methylated amorphous SiO2 with 2.8 × 10¹⁴ Si-CH3/cm² and 1.4 × 10¹⁴ OH/cm² (SiOCH model), tricarbonyl(trimethylenemethane)ruthenium adsorbed on a full inhibitor layer of bis(dimethylamino)dimethylsilane (bound by SiMe2(NMe2)2 + H* → SiC4H12N* + C2H7N; 0.7 per nm²), supercell area 1.45 nm², p_gas = 10 Pa; transition-state theory on optB88-vdW//r²SCAN+rVV10 (remark: not checked against measurements; one patch of a glass that a learned potential made; the slab may have a lower form; with estimated vibrations); log10 θ_mol,eq (fractional, non-reactive) at 250 °C -6.8